Computed values

At the GFN1-xTB (tight binding) level, trigonal Ge₂Si₃C₅ (P3m1) (-3% isotropic strain within the (0001) plane) shows an energy relative to the unstrained cell of 31.36 meV/atom and a mean in-plane stress, positive in tension of -14.98 GPa.